| compound | symmetry | system | method | remark | result | measured |
|---|---|---|---|---|---|---|
| MgHgSe₂ | R3m, #160 | (112̄0) surface plane, thickness t = 4.3 Å | HSE06@PBE | - | calculated direct band gap 2.788 eV | - |
| InGaS₂ | P3m1, #156 | 2D sheet, N = 2 layers | PBE+D3(BJ) | - | cleaving energy 0.31 J m⁻² | - |
| Cu2CdSiSe4 | I-4 | neutral Cu vacancy (site 2 of 2), 32-atom cell, from the pure elements | DFT-PBEsol | - | formation enthalpy 0.33 eV | - |
| AlBP₂ | C2/m, #12 | - | DFT-PBEsol | - | mean atomic volume 15.6 Å3/atom | - |
| Mg₄ZnO₅ | R3̄m, #166 | Au atom occupying a Zn lattice site, site fraction 1/4 | DFT-PBEsol | doubtful | net μ_spin per cell 1.001 μ_B; largest on-site spin moment 0.489 μ_B | - |
| Ta4N5 | I4/m | neutral N interstitial, 36-atom cell | DFT-r2SCAN | - | density of states within about 0.4 eV of the Fermi energy 0.155 states/eV per atom | - |
| rutile-type SiO₂ | - | (100) surface plane, thickness t = 10.6 Å | non-SCC DFTB (tight binding) | - | surface energy 0.88 J m⁻² | SiO2 (phase not stated): mean surface energy 0.287 J/m² (surface free energy in vacuo) |
| Si₆CGe₅ | P3m1, #156 | neutral interstitial C, 36-site supercell | DFT-PBE | - | maximum host-atom displacement Δr_max 0.431 Å | - |
| Ga3N2As | P3m1 | O substituting for N (site 1 of 2), 1 in 8 | WC | - | density of states within about 0.4 eV of the Fermi energy 0.163 states/eV per atom | - |
| Ti | P6/mmm, #191 | (112̄0) surface plane, thickness t = 4.5 Å | DFT-PBEsol | - | distance between the top and bottom atomic planes of the slab 2.357 Å | - |
| ZnAl2O4 | Cmcm | Cu substituting for Zn, 1 in 6 | MACE-MPA-0 (machine-learned potential) | - | ΔE_sub 2.05 eV | - |
| Cd₄MgZnSe₂Te₄ | P3m1, #156 | - | AM05 | - | me* 0.08 m_e | - |
| NaMnH₄ | Cmmm, #65 | (010) surface plane, thickness t = 13.5 Å | DFT-PBEsol | - | net spin moment 0.47 μB per atom | - |
| NbW₂Si₆ | Fmmm, #69 | (001) surface plane, thickness t = 6.8 Å | DFT-PBEsol | - | surface energy 2.50 J m⁻² | - |
| tetragonal SrHfO₃ | I4/mcm, #140 | (100) surface plane, thickness t = 5.8 Å | DFT-PBE | - | electron affinity χ 1.76 eV | - |
| WMoSTe₃ | Pmc2₁, #26 | 2D sheet, 1-layer | DFT-PBEsol | doubtful: it includes the strain energy of another functional's geometry | ΔHf -0.35 eV per atom | - |
| Ti₂Al₅ | R3̄m, #166 | - | DFT-PBEsol | - | lattice constant a 2.878 Å; c 48.07 Å | - |
| hexagonal Ge2Sb2Te5 | P-3m1 | Pb substituting for Sb, 7.14% Pb | rVV10 | - | lattice constant a 4.350 Å; c 17.25 Å; mean distance between the dopant and its 6 nearest neighbours 3.242 Å; ΔV_atom/V_atom -0.622 % | - |
| Si₂GeSn | Pmm2, #25 | neutral Sn-on-Si antisite (next to 2 Si and 2 Sn), +2% equibiaxial strain parallel to (001) ({001} of the underlying tetragonal lattice), 32-atom simulation cell, pure elements as reservoirs | revTPSS | doubtful: it includes the strain energy of another functional's geometry | formation enthalpy 0.21 eV | - |
| PbWS₄ | I4₁/a, #88 | (001) surface plane, thickness t = 15.5 Å | DFT-PBEsol | - | electron affinity χ 5.27 eV | - |
| SnPtS₂Se₂ | P3m1, #156 | neutral Sn-on-Se antisite (next to 3 Pt), 24-site supercell | vdW-DF-cx | - | calculated E_gap (HOMO-LUMO) 0.000 eV | - |
| ZrV₂ | I4₁/amd, #141 | ε_biaxial = -1.2%, strain plane (001) | DFT-PBEsol | - | lattice constant a 5.068 Å; c 7.409 Å | - |
| GaAlB2N4 | P3m1 | (11-20) surface, 4.3 Å film | optB88-vdW | - | ionization potential 5.26 eV | - |
| ZrTiO4 | P2/c | neutral Ti vacancy, 36-atom cell | DFT-PBE | - | net μ_spin per cell 4 μ_B; largest on-site spin moment 0.709 μ_B | - |
| AlB₂N₃ | Cc, #9 | (010) surface plane, thickness t = 12.1 Å | DFT-r2SCAN | - | surface energy 2.38 J m⁻² | - |
| TaV₃P₄ | Cm, #8 | - | SevenNet-l3i5 (machine-learned potential) | - | ΔHf -0.83 eV per atom | - |
| wurtzite MgO | P63mc | (11-20) surface, 6.6 Å film | HSE06+D3(BJ) | - | calculated direct band gap 4.559 eV | bulk MgO (Fm-3m): band gap 7.6 eV |
| MnFeTe₂ | P3̄m1, #164 | (112̄0) surface plane, thickness t = 4.1 Å | DFT-PBE | - | surface energy 0.27 J m⁻² | - |
| YGaAlN₃ | Cm, #8 | - | HSE06@PBE | - | calculated energy gap 3.63 eV | - |
| CoWP | Pnma, #62 | (001) surface plane, thickness t = 13.5 Å | r²SCAN+rVV10 | - | density of states within about 0.2 eV of the Fermi energy 0.626 states/eV per atom | - |
| CdInAlO₄ | R3m, #160 | - | DFT-PBE | - | lowest optical phonon frequency at Γ (imaginary shown as negative) 69.61 1/cm | - |
| SnGeSe2 | Pmc21 | sheet, 5 layers | DFT (LDA) | doubtful | WF 5.13 eV | - |